First-principles data

a free-standing (112) film of 8 cation layers cut from tetragonal (P42/nmc) ZrO2, indexed on a 3.6 × 3.6 × 5.2 Å cell, with 1 × (O replaced by NH) on each face per 37 Å² cell by r2SCAN+rVV10 (remark: not checked against measurements; sensitive to the arrangement of H; the k-mesh can miss a band edge) -> electron affinity E_vac − EC (bulk EC, avg. of both faces) 1.96 eV
a free-standing (111) film of 5 cation layers cut from polar orthorhombic (Pca21) HfO2, polar axis c, with 4 × (O replaced by 2 F) on each face per 45 Å² cell by one-shot HSE06 on r2SCAN+rVV10 orbitals and geometries (remark: not checked against measurements; the k-mesh can miss a band edge) -> electron affinity (negative polarization face) 4.01 eV